DFT results

- monoclinic CoFeP₄O₁₂ in C2/c, no. 15: r2SCAN+U net magnetic moment μ 0.0 μ_B/atom